With HSE, we obtain for a-Al2O3/a-InGaZn4O7 interface with a nearby oxygen vacancy (distance to interface 2 = 0.4 Å, in a-Al2O3, nearest neighbors 2 × Al, 1 × In) (remark: one site in one model; a metastable level; this method missed its lab check; includes rebonding) a vertical charge transition level above the VBM of amorphous InGaZn4O7 (charge +1 → 0) of 3.12 eV, a relaxation energy after the vertical transition from charge +1 to 0 of 0.91 eV, a vertical charge transition level above the VBM of amorphous InGaZn4O7 (charge 0 → +1) of 0.74 eV, a relaxation energy after the vertical transition from charge 0 to +1 of 1.48 eV and a configuration-coordinate difference ΔQ between the +1 and 0 charge states of 6.2 amu^½ Å.